DFT results

DFT-HSE06 predicts that Sr2Mn3Sb2O2 in I4/mmm (spins ferromagnetic) has a calculated bandgap of 0.0 eV. DFT-HSE06 predicts that tetragonal ZrNbSi2As2 in P4mm has a calculated bandgap of 0.0 eV. DFT-HSE06 gives triclinic TaNb2MoC4 in P1 (P1-ordered) a calculated bandgap of 0.0 eV. r2SCAN+rVV10 predicts that SnGe3Se2Te2 in R3m (-2.25% uniaxial strain along [1-100]) has a calculated bandgap of 0.2 eV. r2SCAN+rVV10 predicts that hexagonal Ni2PdCuIn2 in P-6m2 has a calculated bandgap of 0.0 eV. BLYP predicts that RuAg2O2F4 in C2/m (-1% biaxial strain in the (010) plane) has a calculated bandgap of 0.7 eV. r2SCAN+rVV10 predicts that orthorhombic Ga3Al4As6Sb in Imm2 has a calculated bandgap of 1.1 eV. DFT-r2SCAN predicts that tetragonal Sr4In3AuN4 in I4mm (biaxially strained by +1.5% in the (001) plane, cell otherwise fixed) has a calculated bandgap of 0.0 eV. DFT-PBEsol gives PbZn4S3Se2 in Imm2 a calculated bandgap of 1.0 eV. SCAN predicts that Pb4Fe3O8I in P4/mmm (at 3 GPa) has a calculated bandgap of 0.0 eV. DFT-r2SCAN predicts that K2Al2Se3S in Pm (on the lattice of Rb2Al2Se3S) has a calculated bandgap of 3.1 eV. SG4 predicts that orthorhombic C2H6Cl5SeTa in Cmc2_1 (+1% (001) biaxial strain) has a calculated bandgap of 2.3 eV. DFT-r2SCAN gives rhombohedral Sr2CaAsPO8 in R3m a calculated bandgap of 5.3 eV. DFT-PBEsol gives Cs2CoF5 in P4/mmm a calculated bandgap of 0.0 eV. DFT-HSE06 predicts that cubic Na3TeF in Pm-3m (biaxially strained by +1.5% in the (001) plane, cell otherwise fixed) has a calculated bandgap of 2.9 eV. DFT-HSE06 gives SrLaBiZrO6 in R3 a calculated bandgap of 4.6 eV.